DFT results

compound	space group	functional	density of electronic states g(E) within roughly 0.2 eV on either side of the Fermi level [states/eV per atom]
TiCo2B4	Immm	r2SCAN meta-GGA	0.376